Calculations on ordered Mg0.75Zn0.25Se (space group R-3m) with DFT-PBEsol yield a V/N of 19.8 Å^3/atom. With HSE12+SOC, we obtain for ordered SrInP0.5As0.5 (space group P-6m2) a V/N of 28.6 Å^3/atom.